Relaxed structures from a DFT study of O on C's site at the threading edge (a-type) dislocation in SiC (P63mc)

They can include metastable forms and reference structures, such as a clean host or a free molecule. Learned potentials proposed many of the starting structures, and made any amorphous part.

The defect in the perfect supercell (C239OSi240), relaxed in r2SCAN:
480
Lattice="15.3883 -15.992 0 15.3883 15.992 0 0 0 10.0766" pbc="T T T"
Si 13.867 -13.31 0.002
Si 12.315 -10.654 0.005
Si 15.387 -10.637 0.019
Si 18.462 -10.643 0.019
Si 10.773 -7.992 0.002
Si 13.845 -7.98 0.009
Si 16.927 -7.983 0.011
Si 20.007 -7.983 0.008
Si 23.08 -7.993 0.002
Si 12.308 -5.322 0.002
Si 15.388 -5.322 0.005
Si 18.467 -5.323 0.005
Si 21.546 -5.323 0.002
Si 13.848 -2.66 0.001
Si 16.927 -2.66 0.002
Si 20.007 -2.66 0.001
Si 15.387 0.003 -0.001
Si 18.468 0.003 -0.001
Si 4.594 2.678 0.001
Si 6.149 5.336 0.005
Si 9.228 5.331 0
Si 24.625 5.331 0
Si 16.912 -13.259 0.11
C 3.048 0.01 1.845
C 13.859 -13.323 1.891
C 12.314 -10.657 1.894
C 15.388 -10.64 1.911
C 18.465 -10.642 1.911
C 7.696 -7.997 1.887
C 10.773 -7.993 1.891
C 13.848 -7.983 1.897
C 16.927 -7.984 1.901
C 20.006 -7.985 1.897
C 23.081 -7.993 1.891
C 6.157 -5.334 1.883
C 9.233 -5.329 1.887
C 12.309 -5.323 1.891
C 15.388 -5.322 1.894
C 18.467 -5.322 1.894
C 21.545 -5.324 1.891
C 24.622 -5.329 1.887
C 4.617 -2.672 1.878
C 7.692 -2.664 1.882
C 10.769 -2.661 1.887
C 13.848 -2.66 1.889
C 16.927 -2.659 1.891
C 20.007 -2.66 1.89
C 23.085 -2.661 1.887
C 26.163 -2.664 1.883
C 0.029 0.011 1.852
C 6.144 0.004 1.874
C 9.226 0.003 1.884
C 12.307 0.003 1.887
C 15.387 0.004 1.888
C 18.467 0.003 1.888
C 21.548 0.003 1.887
C 24.628 0.003 1.884
C 27.71 0.005 1.876
C 4.606 2.668 1.89
C 7.687 2.667 1.887
C 10.767 2.667 1.887
C 13.847 2.666 1.887
C 16.927 2.666 1.887
C 20.007 2.666 1.887
C 23.087 2.666 1.887
C 26.166 2.667 1.888
C 6.151 5.334 1.894
C 9.229 5.331 1.889
C 12.308 5.33 1.887
C 15.387 5.329 1.886
C 18.467 5.329 1.886
C 21.546 5.33 1.887
C 24.625 5.331 1.889
C 10.77 7.995 1.887
C 13.848 7.993 1.885
C 16.927 7.992 1.884
C 20.006 7.993 1.884
C 12.31 10.659 1.884
C 15.388 10.656 1.881
C 18.467 10.655 1.881
C 13.851 13.322 1.879
C 16.928 13.318 1.877
C 16.926 -13.256 1.988
Si 15.407 -14.197 2.522
Si 13.856 -11.54 2.528
Si 9.236 -8.884 2.52
Si 12.313 -8.879 2.525
Si 15.386 -8.87 2.534
Si 18.468 -8.871 2.534
Si 21.541 -8.88 2.524
Si 7.696 -6.22 2.517
Si 10.773 -6.216 2.52
Si 13.848 -6.21 2.526
Si 16.927 -6.209 2.527
Si 20.006 -6.21 2.525
Si 23.082 -6.216 2.52
Si 6.157 -3.557 2.514
Si 9.232 -3.552 2.516
Si 24.623 -3.551 2.517
Si 12.309 -3.548 2.52
Si 15.388 -3.547 2.522
Si 18.467 -3.547 2.522
Si 21.546 -3.548 2.52
Si 1.538 -0.898 2.505
Si 4.608 -0.889 2.488
Si 7.687 -0.887 2.51
Si 10.767 -0.885 2.517
Si 13.847 -0.884 2.519
Si 16.927 -0.884 2.52
Si 20.007 -0.884 2.519
Si 23.087 -0.885 2.517
Si 26.167 -0.886 2.511
Si 29.248 -0.888 2.491
Si 3.058 1.795 2.52
Si 6.145 1.782 2.515
Si 9.227 1.78 2.517
Si 12.307 1.779 2.518
Si 15.387 1.779 2.518
Si 18.467 1.779 2.518
Si 21.547 1.779 2.518
Si 24.627 1.78 2.518
Si 27.708 1.782 2.516
Si 7.689 4.445 2.521
Si 10.768 4.443 2.518
Si 13.847 4.442 2.518
Si 16.927 4.442 2.517
Si 20.007 4.442 2.518
Si 23.086 4.443 2.519
Si 26.165 4.445 2.521
Si 4.609 4.451 2.527
Si 9.23 7.108 2.52
Si 12.308 7.106 2.517
Si 15.387 7.105 2.516
Si 18.467 7.105 2.516
Si 21.546 7.106 2.517
Si 10.77 9.772 2.517
Si 13.848 9.769 2.514
Si 16.927 9.768 2.513
Si 20.007 9.769 2.514
Si 12.31 12.436 2.514
Si 15.388 12.431 2.51
Si 18.466 12.431 2.509
Si 16.927 -11.513 2.569
C 15.387 -14.217 4.42
C 13.854 -11.545 4.424
C 9.236 -8.884 4.414
C 12.313 -8.88 4.42
C 15.388 -8.875 4.429
C 18.466 -8.876 4.429
C 21.541 -8.881 4.419
C 7.697 -6.221 4.411
C 10.773 -6.216 4.415
C 13.849 -6.212 4.42
C 16.927 -6.211 4.422
C 20.005 -6.212 4.42
C 23.082 -6.216 4.415
C 6.158 -3.558 4.406
C 9.233 -3.552 4.411
C 24.622 -3.552 4.411
C 12.309 -3.549 4.415
C 15.388 -3.547 4.417
C 18.467 -3.547 4.417
C 21.545 -3.549 4.415
C 1.539 -0.892 4.396
C 4.617 -0.893 4.385
C 7.691 -0.888 4.406
C 10.768 -0.885 4.412
C 13.848 -0.884 4.414
C 16.927 -0.884 4.415
C 20.007 -0.884 4.414
C 23.086 -0.885 4.412
C 26.164 -0.887 4.407
C 29.238 -0.893 4.388
C 3.078 1.774 4.418
C 6.15 1.779 4.411
C 9.228 1.779 4.412
C 12.307 1.779 4.413
C 15.387 1.78 4.413
C 18.467 1.78 4.413
C 21.546 1.779 4.413
C 24.625 1.779 4.412
C 27.703 1.779 4.412
C 4.611 4.446 4.423
C 7.689 4.444 4.416
C 10.768 4.443 4.413
C 13.847 4.443 4.412
C 16.927 4.443 4.412
C 20.007 4.443 4.412
C 23.086 4.443 4.413
C 26.164 4.445 4.416
C 9.23 7.108 4.414
C 12.308 7.107 4.412
C 15.387 7.106 4.41
C 18.467 7.106 4.41
C 21.546 7.107 4.412
C 10.77 9.772 4.411
C 13.848 9.77 4.409
C 16.927 9.769 4.408
C 20.006 9.77 4.409
C 12.309 12.435 4.407
C 15.389 12.433 4.405
C 18.466 12.433 4.404
C 16.926 -11.532 4.468
Si 13.852 -13.321 5.041
Si 12.314 -10.657 5.044
Si 7.697 -7.997 5.036
Si 10.774 -7.994 5.04
Si 13.85 -7.989 5.047
Si 20.004 -7.989 5.047
Si 23.08 -7.994 5.04
Si 6.158 -5.335 5.032
Si 9.234 -5.33 5.036
Si 12.31 -5.326 5.04
Si 15.388 -5.324 5.043
Si 18.466 -5.324 5.043
Si 21.544 -5.326 5.041
Si 24.621 -5.33 5.036
Si 4.618 -2.671 5.021
Si 7.694 -2.665 5.032
Si 10.77 -2.662 5.036
Si 13.848 -2.66 5.039
Si 16.927 -2.66 5.04
Si 20.006 -2.661 5.039
Si 23.084 -2.662 5.037
Si 26.161 -2.665 5.032
Si 3.087 -0.008 5.007
Si 6.152 0 5.024
Si 9.229 0.002 5.033
Si 12.308 0.003 5.037
Si 15.387 0.003 5.038
Si 18.467 0.003 5.038
Si 21.547 0.003 5.037
Si 24.625 0.002 5.034
Si 27.702 0.001 5.026
Si 4.613 2.67 5.04
Si 7.689 2.668 5.036
Si 10.768 2.667 5.036
Si 13.847 2.667 5.036
Si 16.927 2.667 5.037
Si 20.007 2.667 5.037
Si 23.086 2.667 5.037
Si 26.164 2.668 5.037
Si 6.151 5.334 5.044
Si 9.229 5.332 5.038
Si 12.308 5.33 5.036
Si 15.387 5.33 5.035
Si 18.467 5.33 5.035
Si 21.546 5.33 5.036
Si 24.625 5.332 5.038
Si 10.769 7.995 5.036
Si 13.848 7.994 5.034
Si 16.927 7.993 5.033
Si 20.007 7.993 5.034
Si 12.309 10.658 5.033
Si 15.388 10.656 5.031
Si 18.467 10.656 5.03
Si 13.849 13.322 5.023
Si 16.927 13.321 5.026
Si 15.38 15.985 5.009
Si 16.926 -13.33 5.054
Si 18.466 -10.651 5.065
Si 15.387 -10.65 5.065
Si 16.927 -7.988 5.05
C 13.854 -13.322 6.929
C 12.314 -10.658 6.933
C 15.389 -10.661 6.949
C 18.465 -10.662 6.95
C 7.697 -7.998 6.925
C 10.774 -7.994 6.929
C 13.85 -7.991 6.935
C 16.927 -7.991 6.938
C 20.004 -7.992 6.935
C 23.08 -7.994 6.929
C 6.159 -5.337 6.92
C 9.234 -5.33 6.925
C 12.31 -5.326 6.929
C 15.388 -5.325 6.932
C 18.466 -5.325 6.932
C 21.544 -5.327 6.929
C 24.621 -5.33 6.925
C 4.622 -2.677 6.911
C 7.694 -2.666 6.92
C 10.77 -2.662 6.925
C 13.848 -2.661 6.928
C 16.927 -2.661 6.929
C 20.006 -2.661 6.928
C 23.085 -2.663 6.925
C 26.162 -2.666 6.921
C 3.099 -0.026 6.89
C 6.151 -0.004 6.916
C 9.228 0.001 6.923
C 12.307 0.003 6.925
C 15.387 0.003 6.926
C 18.467 0.003 6.927
C 21.547 0.002 6.926
C 24.627 0.001 6.923
C 27.704 -0.002 6.917
C 4.611 2.669 6.929
C 7.688 2.667 6.925
C 10.767 2.666 6.925
C 13.847 2.666 6.925
C 16.927 2.666 6.925
C 20.007 2.666 6.925
C 23.087 2.666 6.925
C 26.166 2.667 6.925
C 6.151 5.334 6.933
C 9.229 5.331 6.927
C 12.307 5.33 6.925
C 15.387 5.329 6.924
C 18.467 5.329 6.924
C 21.546 5.33 6.925
C 24.625 5.331 6.927
C 10.769 7.994 6.925
C 13.847 7.993 6.923
C 16.927 7.992 6.922
C 20.007 7.992 6.923
C 12.308 10.656 6.921
C 15.387 10.655 6.919
C 18.467 10.655 6.919
C 13.846 13.316 6.913
C 16.928 13.319 6.918
C 15.371 15.969 6.893
C 16.927 -13.371 6.984
Si 1.542 0.8 7.449
Si 4.621 -4.454 7.548
Si 3.087 -1.802 7.546
Si 6.155 -1.781 7.548
Si 27.701 -1.78 7.549
Si 4.616 0.891 7.534
Si 29.24 0.893 7.536
Si 13.846 11.54 7.549
Si 16.927 11.539 7.549
Si 15.381 14.193 7.55
Si 12.314 -12.434 7.562
Si 15.388 -12.437 7.591
Si 18.464 -12.44 7.592
Si 10.775 -9.771 7.561
Si 13.851 -9.767 7.575
Si 16.927 -9.768 7.576
Si 20.002 -9.768 7.575
Si 9.235 -7.107 7.558
Si 12.311 -7.103 7.563
Si 15.388 -7.101 7.567
Si 18.466 -7.102 7.567
Si 21.543 -7.103 7.563
Si 7.695 -4.444 7.553
Si 10.771 -4.439 7.558
Si 13.849 -4.437 7.561
Si 16.927 -4.437 7.562
Si 20.005 -4.438 7.561
Si 23.083 -4.439 7.558
Si 26.16 -4.443 7.554
Si 9.231 -1.775 7.554
Si 12.309 -1.774 7.557
Si 15.388 -1.773 7.559
Si 18.467 -1.774 7.559
Si 21.546 -1.774 7.557
Si 24.624 -1.775 7.554
Si 7.689 0.89 7.551
Si 10.767 0.89 7.555
Si 13.847 0.89 7.557
Si 16.927 0.89 7.557
Si 20.007 0.89 7.557
Si 23.087 0.89 7.556
Si 26.166 0.89 7.552
Si 6.15 3.557 7.562
Si 9.228 3.555 7.557
Si 12.307 3.554 7.556
Si 15.387 3.553 7.556
Si 18.467 3.553 7.556
Si 21.547 3.553 7.556
Si 24.626 3.555 7.557
Si 7.691 6.221 7.561
Si 10.768 6.218 7.557
Si 13.847 6.216 7.555
Si 16.927 6.216 7.554
Si 20.007 6.216 7.555
Si 23.086 6.218 7.557
Si 9.231 8.885 7.558
Si 12.308 8.88 7.554
Si 15.387 8.878 7.553
Si 18.467 8.878 7.552
Si 21.547 8.879 7.554
O 1.554 0.239 9.106
C 4.623 -4.462 9.443
C 7.694 -4.443 9.448
C 26.161 -4.442 9.448
C 3.102 -1.822 9.446
C 6.152 -1.78 9.443
C 9.23 -1.774 9.448
C 24.625 -1.774 9.449
C 27.704 -1.778 9.444
C 4.576 0.895 9.428
C 7.677 0.89 9.446
C 10.764 0.89 9.45
C 26.177 0.891 9.447
C 29.278 0.899 9.429
C 13.847 6.215 9.45
C 16.927 6.214 9.449
C 20.007 6.215 9.45
C 12.307 8.878 9.449
C 15.387 8.876 9.447
C 18.467 8.875 9.447
C 21.547 8.877 9.449
C 13.845 11.534 9.444
C 16.927 11.532 9.443
C 15.37 14.182 9.449
C 12.316 -12.435 9.457
C 15.37 -12.386 9.473
C 18.472 -12.398 9.474
C 10.773 -9.77 9.456
C 16.926 -9.755 9.468
C 20.008 -9.753 9.467
C 13.843 -9.749 9.467
C 9.233 -7.106 9.452
C 12.307 -7.096 9.457
C 15.387 -7.096 9.461
C 18.467 -7.097 9.461
C 21.546 -7.097 9.457
C 10.769 -4.436 9.452
C 13.848 -4.435 9.455
C 16.927 -4.435 9.457
C 20.006 -4.436 9.455
C 23.085 -4.437 9.452
C 12.308 -1.773 9.452
C 15.387 -1.773 9.453
C 18.467 -1.773 9.454
C 21.547 -1.773 9.452
C 13.846 0.89 9.451
C 16.927 0.89 9.452
C 20.008 0.89 9.451
C 23.09 0.89 9.45
C 6.146 3.555 9.456
C 9.226 3.553 9.451
C 12.307 3.553 9.451
C 15.387 3.552 9.451
C 18.467 3.552 9.451
C 21.547 3.553 9.451
C 24.626 3.554 9.452
C 7.691 6.221 9.456
C 10.768 6.217 9.451
C 23.086 6.217 9.451
C 9.232 8.886 9.452
Si 3.091 -0.047 10.043
Si 15.387 15.968 10.049
Si 7.697 -7.999 10.075
Si 6.16 -5.341 10.071
Si 9.233 -5.329 10.074
Si 24.621 -5.329 10.075
Si 4.629 -2.693 10.069
Si 7.694 -2.665 10.07
Si 10.769 -2.661 10.074
Si 23.085 -2.661 10.075
Si 26.162 -2.664 10.071
Si 6.137 -0.001 10.064
Si 9.223 0.002 10.072
Si 12.306 0.003 10.075
Si 21.549 0.003 10.075
Si 24.631 0.002 10.072
Si 27.719 0 10.065
Si 7.684 2.668 10.075
Si 10.766 2.666 10.074
Si 13.847 2.666 10.075
Si 16.927 2.665 10.075
Si 20.007 2.666 10.075
Si 23.087 2.666 10.075
Si 26.168 2.669 10.075
Si 12.307 5.329 10.074
Si 15.387 5.328 10.074
Si 18.467 5.328 10.074
Si 21.547 5.329 10.074
Si 10.769 7.993 10.075
Si 13.847 7.991 10.072
Si 16.927 7.99 10.072
Si 20.007 7.99 10.072
Si 18.469 10.649 10.068
Si 12.307 10.653 10.071
Si 15.386 10.65 10.069
Si 13.841 13.305 10.07
Si 16.927 13.304 10.064

The defect in the perfect supercell (C239OSi240), relaxed in r2SCAN:
480
Lattice="15.3883 -15.992 0 15.3883 15.992 0 0 0 10.0766" pbc="T T T"
Si 13.853 -13.321 0.027
Si 16.923 -13.321 0.027
Si 12.311 -10.652 0.012
Si 15.388 -10.652 0.014
Si 18.465 -10.652 0.012
Si 10.771 -7.991 0.003
Si 13.849 -7.99 0.006
Si 16.927 -7.99 0.006
Si 20.006 -7.991 0.003
Si 12.309 -5.326 0.002
Si 15.388 -5.326 0.003
Si 18.467 -5.326 0.002
Si 13.848 -2.663 0
Si 16.928 -2.663 0
Si 4.608 2.668 0.007
Si 7.688 2.666 0
Si 23.088 2.666 0
Si 26.168 2.668 0.007
Si 6.152 5.333 0.002
Si 24.624 5.333 0.002
O 15.391 15.467 1.664
C 13.827 -13.267 1.901
C 16.948 -13.268 1.901
C 12.303 -10.631 1.897
C 15.388 -10.639 1.9
C 18.473 -10.632 1.897
C 7.694 -7.994 1.887
C 10.767 -7.982 1.891
C 13.848 -7.983 1.895
C 16.929 -7.983 1.895
C 20.01 -7.982 1.891
C 6.153 -5.331 1.884
C 9.229 -5.324 1.887
C 12.308 -5.323 1.89
C 15.388 -5.322 1.891
C 18.468 -5.323 1.89
C 21.547 -5.324 1.887
C 24.623 -5.331 1.884
C 4.611 -2.667 1.88
C 7.689 -2.662 1.885
C 10.768 -2.661 1.888
C 13.848 -2.661 1.889
C 16.928 -2.661 1.889
C 20.009 -2.661 1.888
C 23.088 -2.662 1.885
C 26.165 -2.667 1.88
C 3.038 0.001 1.878
C 6.137 0.002 1.886
C 9.224 0.001 1.887
C 12.307 0.001 1.887
C 15.388 0.001 1.887
C 18.47 0.001 1.887
C 21.552 0.001 1.887
C 24.639 0.002 1.886
C 27.739 0.002 1.878
C 4.609 2.667 1.894
C 7.688 2.665 1.889
C 10.768 2.664 1.887
C 13.848 2.663 1.886
C 16.928 2.663 1.886
C 20.009 2.664 1.887
C 23.089 2.665 1.889
C 26.167 2.668 1.894
C 6.154 5.334 1.89
C 9.23 5.328 1.887
C 12.309 5.325 1.884
C 15.388 5.325 1.883
C 18.468 5.325 1.884
C 21.547 5.328 1.887
C 24.623 5.334 1.89
C 7.694 7.998 1.887
C 10.769 7.989 1.883
C 13.848 7.985 1.88
C 16.928 7.985 1.88
C 20.008 7.988 1.883
C 12.307 10.644 1.878
C 15.388 10.64 1.874
C 18.47 10.643 1.878
C 13.838 13.288 1.871
C 16.939 13.287 1.871
Si 13.845 -11.52 2.534
Si 16.931 -11.52 2.534
Si 9.234 -8.88 2.52
Si 12.305 -8.866 2.525
Si 15.388 -8.869 2.527
Si 18.471 -8.866 2.525
Si 21.542 -8.88 2.52
Si 7.694 -6.217 2.517
Si 10.768 -6.21 2.521
Si 13.848 -6.209 2.523
Si 16.928 -6.209 2.523
Si 20.008 -6.21 2.521
Si 23.083 -6.217 2.517
Si 6.153 -3.553 2.514
Si 24.624 -3.553 2.514
Si 9.229 -3.549 2.518
Si 12.308 -3.548 2.52
Si 15.388 -3.547 2.521
Si 18.468 -3.548 2.52
Si 21.548 -3.549 2.518
Si 1.563 -0.949 2.501
Si 4.597 -0.891 2.516
Si 7.683 -0.886 2.517
Si 10.766 -0.886 2.518
Si 13.848 -0.886 2.519
Si 16.929 -0.886 2.519
Si 20.01 -0.886 2.518
Si 23.093 -0.886 2.517
Si 26.18 -0.891 2.516
Si 29.215 -0.947 2.502
Si 3.057 1.793 2.52
Si 6.146 1.78 2.521
Si 9.227 1.778 2.518
Si 12.308 1.777 2.518
Si 15.388 1.777 2.517
Si 18.469 1.777 2.518
Si 21.55 1.778 2.518
Si 24.63 1.781 2.521
Si 27.719 1.793 2.52
Si 7.689 4.442 2.519
Si 10.768 4.44 2.517
Si 13.848 4.439 2.516
Si 16.928 4.439 2.516
Si 20.008 4.44 2.517
Si 23.087 4.442 2.519
Si 4.61 4.451 2.524
Si 26.166 4.451 2.524
Si 9.23 7.104 2.517
Si 12.308 7.101 2.514
Si 15.388 7.1 2.513
Si 18.468 7.101 2.514
Si 21.547 7.104 2.517
Si 10.768 9.763 2.513
Si 13.847 9.759 2.509
Si 16.93 9.759 2.509
Si 20.008 9.763 2.513
Si 12.303 12.416 2.507
Si 15.388 12.41 2.499
Si 18.475 12.415 2.507
Si 15.387 -14.048 2.609
C 13.844 -11.529 4.429
C 16.932 -11.529 4.429
C 9.234 -8.881 4.415
C 12.308 -8.872 4.421
C 15.388 -8.873 4.422
C 18.468 -8.872 4.421
C 21.543 -8.881 4.415
C 7.693 -6.217 4.412
C 10.769 -6.212 4.415
C 13.849 -6.21 4.418
C 16.928 -6.211 4.418
C 20.007 -6.212 4.415
C 23.084 -6.217 4.412
C 6.151 -3.552 4.409
C 24.626 -3.552 4.409
C 9.229 -3.549 4.413
C 12.308 -3.548 4.415
C 15.388 -3.548 4.415
C 18.468 -3.548 4.415
C 21.548 -3.549 4.413
C 1.516 -0.881 4.375
C 4.604 -0.886 4.409
C 7.686 -0.886 4.412
C 10.767 -0.885 4.413
C 13.848 -0.885 4.413
C 16.929 -0.885 4.413
C 20.009 -0.885 4.413
C 23.091 -0.886 4.412
C 26.173 -0.885 4.409
C 29.261 -0.881 4.375
C 3.065 1.786 4.417
C 6.148 1.779 4.415
C 9.228 1.778 4.413
C 12.308 1.778 4.412
C 15.388 1.778 4.412
C 18.469 1.778 4.412
C 21.549 1.778 4.413
C 24.628 1.779 4.415
C 27.711 1.786 4.417
C 4.614 4.448 4.419
C 7.691 4.443 4.414
C 10.769 4.441 4.412
C 13.848 4.44 4.41
C 16.928 4.44 4.41
C 20.008 4.441 4.412
C 23.086 4.443 4.414
C 26.163 4.448 4.419
C 9.231 7.106 4.411
C 12.309 7.104 4.409
C 15.388 7.103 4.407
C 18.468 7.104 4.409
C 21.545 7.106 4.411
C 10.771 9.77 4.407
C 13.849 9.766 4.404
C 16.928 9.766 4.404
C 20.005 9.77 4.407
C 12.312 12.435 4.4
C 15.388 12.428 4.394
C 18.464 12.435 4.4
C 15.388 -14.156 4.486
Si 15.388 -15.958 5.022
Si 12.308 -10.648 5.048
Si 18.468 -10.648 5.048
Si 7.694 -7.995 5.037
Si 10.77 -7.988 5.041
Si 13.849 -7.987 5.044
Si 16.928 -7.987 5.044
Si 20.006 -7.988 5.041
Si 6.154 -5.331 5.033
Si 9.231 -5.326 5.037
Si 12.309 -5.325 5.04
Si 15.388 -5.324 5.041
Si 18.467 -5.325 5.04
Si 21.546 -5.326 5.037
Si 24.623 -5.331 5.033
Si 4.611 -2.665 5.03
Si 7.689 -2.663 5.035
Si 10.768 -2.662 5.037
Si 13.848 -2.661 5.038
Si 16.928 -2.661 5.038
Si 20.008 -2.662 5.037
Si 23.087 -2.663 5.035
Si 26.165 -2.665 5.03
Si 3.066 0.01 5.025
Si 6.147 0.003 5.035
Si 9.227 0.002 5.036
Si 12.307 0.002 5.037
Si 15.388 0.001 5.037
Si 18.469 0.002 5.037
Si 21.549 0.002 5.036
Si 24.63 0.003 5.035
Si 27.711 0.01 5.025
Si 4.61 2.671 5.04
Si 7.689 2.667 5.038
Si 10.768 2.665 5.036
Si 13.848 2.664 5.035
Si 16.928 2.664 5.035
Si 20.008 2.665 5.036
Si 23.088 2.667 5.038
Si 26.167 2.671 5.039
Si 6.153 5.334 5.04
Si 9.23 5.33 5.036
Si 12.309 5.328 5.034
Si 15.388 5.327 5.033
Si 18.468 5.328 5.034
Si 21.546 5.33 5.036
Si 24.623 5.334 5.04
Si 7.694 7.997 5.037
Si 10.77 7.993 5.033
Si 13.849 7.99 5.03
Si 16.928 7.99 5.03
Si 20.006 7.993 5.033
Si 12.311 10.656 5.028
Si 15.388 10.652 5.025
Si 18.466 10.656 5.028
Si 13.854 13.32 5.015
Si 16.923 13.32 5.015
Si 13.848 -13.295 5.071
Si 16.928 -13.295 5.071
Si 15.388 -10.651 5.05
C 12.309 -10.655 6.937
C 15.388 -10.656 6.94
C 18.467 -10.655 6.937
C 7.694 -7.995 6.925
C 10.77 -7.991 6.93
C 13.849 -7.99 6.933
C 16.927 -7.99 6.933
C 20.006 -7.991 6.93
C 6.154 -5.331 6.922
C 9.231 -5.328 6.926
C 12.309 -5.326 6.928
C 15.388 -5.326 6.93
C 18.467 -5.326 6.928
C 21.546 -5.328 6.926
C 24.622 -5.331 6.922
C 4.613 -2.667 6.919
C 7.69 -2.664 6.924
C 10.768 -2.663 6.926
C 13.848 -2.662 6.927
C 16.928 -2.662 6.927
C 20.008 -2.663 6.926
C 23.087 -2.664 6.924
C 26.164 -2.667 6.919
C 3.065 -0.001 6.921
C 6.147 0.001 6.924
C 9.227 0.001 6.925
C 12.308 0.001 6.925
C 15.388 0.001 6.926
C 18.469 0.001 6.925
C 21.549 0.001 6.925
C 24.63 0.001 6.924
C 27.712 -0.001 6.921
C 4.612 2.668 6.93
C 7.689 2.666 6.926
C 10.768 2.665 6.925
C 13.848 2.664 6.924
C 16.928 2.664 6.924
C 20.008 2.665 6.925
C 23.087 2.666 6.927
C 26.165 2.668 6.93
C 6.154 5.333 6.929
C 9.23 5.329 6.925
C 12.309 5.328 6.923
C 15.388 5.327 6.922
C 18.468 5.327 6.923
C 21.546 5.329 6.925
C 24.623 5.333 6.929
C 7.694 7.997 6.925
C 10.77 7.993 6.921
C 13.849 7.99 6.919
C 16.928 7.99 6.919
C 20.006 7.992 6.921
C 12.309 10.655 6.916
C 15.388 10.653 6.912
C 18.467 10.655 6.916
C 13.847 13.319 6.9
C 16.93 13.319 6.9
C 15.388 15.986 6.92
C 13.843 -13.321 6.958
C 16.933 -13.321 6.958
Si 3.074 -1.78 7.544
Si 27.703 -1.78 7.545
Si 12.31 8.878 7.55
Si 15.388 8.876 7.548
Si 18.467 8.878 7.55
Si 13.849 11.54 7.54
Si 16.928 11.54 7.539
Si 15.388 14.196 7.521
Si 12.308 -12.431 7.576
Si 15.388 -12.431 7.578
Si 18.468 -12.431 7.576
Si 10.771 -9.768 7.564
Si 13.849 -9.767 7.568
Si 16.927 -9.767 7.568
Si 20.005 -9.768 7.564
Si 9.232 -7.104 7.558
Si 12.31 -7.103 7.562
Si 15.388 -7.103 7.563
Si 18.467 -7.103 7.562
Si 21.545 -7.105 7.558
Si 4.615 -4.445 7.55
Si 7.692 -4.441 7.555
Si 10.77 -4.439 7.558
Si 13.849 -4.439 7.56
Si 16.928 -4.439 7.56
Si 20.007 -4.439 7.558
Si 23.085 -4.441 7.555
Si 26.161 -4.445 7.55
Si 6.151 -1.776 7.553
Si 9.229 -1.776 7.556
Si 12.308 -1.775 7.557
Si 15.388 -1.775 7.558
Si 18.468 -1.775 7.557
Si 21.547 -1.776 7.556
Si 24.626 -1.776 7.553
Si 1.532 0.889 7.564
Si 4.608 0.891 7.553
Si 7.688 0.889 7.556
Si 10.768 0.888 7.556
Si 13.848 0.888 7.556
Si 16.929 0.888 7.556
Si 20.009 0.888 7.556
Si 23.089 0.889 7.556
Si 26.168 0.891 7.554
Si 29.245 0.889 7.564
Si 6.152 3.555 7.56
Si 9.229 3.553 7.557
Si 12.308 3.551 7.555
Si 15.388 3.55 7.554
Si 18.468 3.551 7.555
Si 21.547 3.553 7.557
Si 24.625 3.555 7.56
Si 7.693 6.22 7.558
Si 10.77 6.216 7.554
Si 13.849 6.214 7.552
Si 16.928 6.214 7.552
Si 20.007 6.216 7.554
Si 23.084 6.22 7.558
Si 9.233 8.883 7.554
Si 21.544 8.883 7.554
C 4.614 -4.446 9.445
C 7.691 -4.441 9.449
C 23.085 -4.441 9.45
C 26.162 -4.446 9.445
C 3.072 -1.783 9.442
C 6.149 -1.777 9.448
C 24.627 -1.777 9.448
C 27.705 -1.783 9.442
C 12.308 3.55 9.45
C 15.388 3.549 9.449
C 18.468 3.55 9.45
C 10.77 6.214 9.449
C 13.849 6.212 9.447
C 16.928 6.212 9.447
C 20.007 6.214 9.449
C 9.233 8.883 9.449
C 12.309 8.875 9.444
C 15.388 8.873 9.442
C 18.467 8.875 9.444
C 21.543 8.883 9.449
C 13.847 11.531 9.434
C 16.93 11.531 9.434
C 15.388 14.171 9.402
C 12.314 -12.434 9.466
C 15.388 -12.435 9.471
C 18.462 -12.434 9.466
C 10.771 -9.768 9.457
C 13.849 -9.767 9.461
C 16.927 -9.767 9.461
C 20.005 -9.768 9.457
C 9.231 -7.104 9.453
C 12.309 -7.103 9.456
C 15.388 -7.102 9.457
C 18.467 -7.103 9.456
C 21.545 -7.104 9.453
C 10.769 -4.439 9.452
C 13.848 -4.439 9.454
C 16.928 -4.439 9.454
C 20.007 -4.439 9.452
C 9.228 -1.776 9.45
C 12.308 -1.776 9.452
C 15.388 -1.776 9.452
C 18.468 -1.776 9.452
C 21.548 -1.776 9.45
C 1.52 0.873 9.482
C 4.605 0.889 9.45
C 7.686 0.888 9.451
C 10.767 0.887 9.451
C 13.848 0.887 9.451
C 16.929 0.887 9.451
C 20.01 0.887 9.451
C 23.091 0.888 9.451
C 26.171 0.889 9.451
C 29.257 0.873 9.483
C 6.149 3.554 9.455
C 9.228 3.552 9.451
C 21.548 3.552 9.451
C 24.627 3.554 9.455
C 7.693 6.219 9.452
C 23.084 6.219 9.452
Si 15.389 15.926 9.995
Si 7.695 -7.996 10.075
Si 6.155 -5.332 10.072
Si 9.231 -5.327 10.075
Si 21.546 -5.328 10.075
Si 24.622 -5.332 10.072
Si 4.614 -2.669 10.067
Si 7.69 -2.664 10.073
Si 10.769 -2.663 10.075
Si 20.008 -2.663 10.075
Si 23.087 -2.664 10.073
Si 26.163 -2.669 10.067
Si 3.074 -0.004 10.07
Si 6.146 0 10.073
Si 9.227 0.001 10.075
Si 12.307 0 10.075
Si 15.388 0 10.075
Si 18.469 0 10.075
Si 21.55 0.001 10.075
Si 24.63 0 10.073
Si 27.702 -0.004 10.07
Si 10.768 2.664 10.074
Si 13.848 2.663 10.074
Si 16.928 2.663 10.074
Si 20.009 2.664 10.074
Si 9.23 5.328 10.075
Si 12.308 5.326 10.072
Si 15.388 5.325 10.071
Si 18.468 5.326 10.072
Si 21.547 5.328 10.075
Si 7.693 7.996 10.075
Si 10.77 7.99 10.071
Si 13.848 7.987 10.068
Si 16.928 7.987 10.068
Si 20.007 7.99 10.071
Si 12.308 10.649 10.066
Si 15.388 10.647 10.061
Si 18.469 10.649 10.066
Si 13.847 13.3 10.055
Si 16.929 13.299 10.054
